## indium gallium aluminum oxide (InGa2AlO6) in R3, neutral V_{O} (site 1 of 2), supercell of 40 atoms
PBEsol results
mean outward shift of the defect site's first shell of neighbours: -0.076 Å
largest shift of a host atom: 0.478 Å

## wurtzite AlN, neutral V_{Al}, supercell of 36 atoms
r2SCAN results
mean outward shift of the defect site's first shell of neighbours: 0.186 Å
largest shift of a host atom: 0.197 Å

## hcp Cu, neutral V_{Cu}, supercell of 36 atoms
PBE results
mean outward shift of the defect site's first shell of neighbours: -0.026 Å
largest shift of a host atom: 0.030 Å

## Cd2Zn6S7Se in P3m1, neutral Zn vacancy (site 3 of 6), 48-atom cell
PBEsol results
mean outward shift of the defect site's first shell of neighbours: -0.018 Å
largest shift of a host atom: 0.127 Å

## Sr4Bi3 in I-43d, neutral Sr-on-Bi antisite, 28-atom cell
LDA results
mean outward shift of the defect site's first shell of neighbours: 0.349 Å
largest shift of a host atom: 0.376 Å

## copper tin fluoride (CuSnF6) in P-1, neutral V_{Cu}, supercell of 32 atoms
PBEsol results
mean outward shift of the defect site's first shell of neighbours: 0.103 Å
largest shift of a host atom: 0.276 Å

## lead aluminum niobium oxide (Pb2AlNbO6) in Pm, neutral Nb_{Pb}, supercell of 30 atoms
r2SCAN results
mean outward shift of the defect site's first shell of neighbours: -0.034 Å
largest shift of a host atom: 0.432 Å

## tantalum niobium carbide (TaNbC) in P3m1, neutral V_{Ta}, supercell of 27 atoms
PBEsol results
mean outward shift of the defect site's first shell of neighbours: 0.078 Å
largest shift of a host atom: 0.078 Å